{"formula": "diamond-cubic germanium", "case": "nearest-neighbor C_Ge–N_Ge pair, trigonal C_3v center with net charge -1, cell parameters taken from experiment", "xc": "r2SCAN", "remark": "the cell may be too small", "mean distance from C to 3 Ge neighbours (for the defect's C, 64-site cell, one k-point) [Å]": 1.944, "mean distance from N to 3 Ge neighbours (for the defect's N, 64-site cell, one k-point) [Å]": 1.941, "net spin moment [μB]": 0}
{"formula": "aqueous [Co(C2HO4)(H2O)5]²⁺ ion", "case": "octahedral, singlet, ligand bound by 1 carboxyl O, protonated at carboxyl O; ligand, in any protonation state: oxalate", "xc": "ωB97M-V/SMD//B3LYP-D4 with 12 explicit outer waters", "remark": "a structure keeps a stray imaginary mode", "total intrinsic atomic orbital charge on the outer waters [e]": 0.86}
{"formula": "hexagonal vanadium disilicide (VSi2)", "sg": "No. 180", "case": "C40-type, [10-10] tensile loading, transverse and shear stresses relaxed", "xc": "RPBE", "true tensile stress (at 15% tensile strain) [GPa]": 23.5, "true tensile stress (at 17.5% tensile strain) [GPa]": 23.3, "true tensile stress (at 20% tensile strain) [GPa]": 21.8}
{"formula": "otherwise H-terminated 3C-SiC(001)-(2×1) surface", "case": "reaction SiH2Cl2(g) → SiHCl2* + H* (dissociative adsorption) at the two atoms of one dimer (bare Si and bare Si), 1.52 nm² surface cell", "xc": "HSE06-D3(BJ)//r2SCAN+rVV10", "remark": "r2SCAN+rVV10 missed its lab check on barriers; a barrierless path may exist", "activation barrier (from the adsorbed state) [eV]": 0.08, "transition-state energy (relative to the separated reactants) [eV]": -0.66, "reverse barrier [eV]": 2.82, "overall barrier (largest rise from any state to a later one) [eV]": 0.08}
{"formula": "zincblende gallium(III) arsenide", "sg": "No. 216", "case": "Mn_Ga center, charge 0, spin 2, about C3v symmetry, nucleus: As with 3 Ga at 2.43 to 2.44 Å and 1 Mn at 2.50 Å, 2.5 Å from the atom with the most spin, mean of 3 alike", "xc": "PBEsol on HSE06 geometries", "remark": "the isotropic part lacks core polarization; in a test radical the isotropic part was over 25% off the all-electron value", "isotropic ⁷⁵As hyperfine coupling a [MHz]": 7.95, "axial ⁷⁵As hyperfine coupling b (A∥ = a + 2b) [MHz]": -2.27}
{"formula": "amorphous In-Zn-O with In:Zn = 2:1", "case": "O atom (bonded to 3 In; 3.00 Å from the defect) (the higher in coupling of 2 such) at an O vacancy (charge +2; the missing O was bonded to 3 In and 1 Zn; nearest metals Zn at 2.0 Å, In at 2.4 Å, In at 2.5 Å, In at 2.6 Å and In at 3.3 Å)", "xc": "r2SCAN", "remark": "such values missed their lab check; a learned potential made the glass", "quadrupole coupling C_Q of ¹⁷O [MHz]": 4.24, "field-gradient asymmetry η": 0.26}
{"formula": "amorphous HfO2 with 6.7 OH groups per square nanometer", "case": "reaction O-H* + TaCl5 → O-TaCl4* + HCl (first ligand exchange), 1.19 nm² surface cell", "xc": "ωB97M-V//r2SCAN+rVV10", "remark": "not checked against measurements; one patch of a glass that a learned potential made; other bonds change too", "adsorption energy before reaction (negative if bound) [eV]": -2.44}
{"formula": "Fe_Mo+O_S complex, two substituents on neighbouring sites, in isolated free-standing monolayer 2H-MoS2", "xc": "HSE06", "remark": "a hybrid suits the metal reservoir poorly; a lower bound, as the guest's own compounds aren't counted; not checked against measurements", "formation energy when neutral (Mo-rich, with Fe from bcc Fe and O from O2 gas) [eV]": 1.10, "formation energy when neutral (S-rich, with Fe from bcc Fe and O from O2 gas) [eV]": -0.36}
{"formula": "adsorbed HI on tetragonal WSi2(112) (Si termination, 6.4 I/nm² preadsorbed)", "case": "surface cell area 1.24 nm²", "xc": "r2SCAN+rVV10//rev-vdW-DF2", "remark": "the same calculation in rev-vdW-DF2 missed its lab check on clean surfaces; the surface itself rearranges", "adsorption energy (negative if bound) [eV]": -0.31}
{"formula": "trigonal Pd2Al3", "sg": "No. 164", "case": "nearest-neighbor N_i–Va_Al pair, vacancy on the 2d Al site, in a hole beside the vacant site", "xc": "LAK + defect scattering theory", "remark": "not checked against measurements; another form may be the real one; only metastable, as the same atoms are lower as a pair; another form has nearly the same energy", "residual resistivity in the dilute limit (averaged over directions) [μΩ cm per at.%]": 38.3}
{"formula": "bare Ta(110)", "case": "ordered monolayer of the thiol C11H24S (R-SH → RS* + ½ H2, R = undecyl), 5.21 molecules per nm², 2 per cell", "xc": "rev-vdW-DF2", "remark": "this kind of calculation missed its lab check; such tilts were far too large", "mean tilt of the tails from the surface normal [degrees]": 28.5}
{"formula": "gas-phase dissociation MgH(NEt2) → Mg(NEt2) + H", "xc": "B2GP-PLYP-D3(BJ)//ωB97X-D3(BJ)", "remark": "not checked against measurements", "bond dissociation energy at 0 K [eV]": 2.92}